According to rev-vdW-DF2, the reaction Ru(CO)4* + O* → Ru(CO)3* + CO2* on Ru(0001) precovered with 10.1 O per nm² (1.59 nm² cell) (remark: the barrier may be too high, as the path starts above the reactants' lowest state; the barrier may be too low, as DFT didn't follow the whole path; DFT didn't follow the whole path) has a breaking Ru-C bond distance at the TS of 2.02 Å, a C-O bond length in the transition state (forming bond) of 1.83 Å, an absolute value of the transition-state imaginary frequency, frozen slab of 438 cm^-1, a total net Bader charge of the adsorbed species in the TS geometry of -0.69 e and a ZPE correction to the forward barrier of -0.02 eV.